Computed values

TbPt2B (P6_222, No. 180) by GGA-PBE -> crystal density 14.01 g/cm^3, decomposition energy ΔEd (compound minus competing phases) -69 meV atom⁻¹, N(EF) 0.23 per eV per atom
kesterite Cu2ZnSiS4 by r²SCAN -> crystal density 4.04 g/cm^3, decomposition energy ΔEd (compound minus competing phases) -18 meV atom⁻¹, cohesive energy 3.90 eV per atom [measured: Cu2ZnSiS4 (α, orthorhombic): density = 3.94 g/cm³ (experimental density)]
KCN (R-3m) by HSE -> calculated energy band gap 6.53 eV
ordered Mg0.5Cd0.5Se (Cmmm, No. 65) by r²SCAN+rVV10 -> total magnetic moment per atom 0.00 μB/atom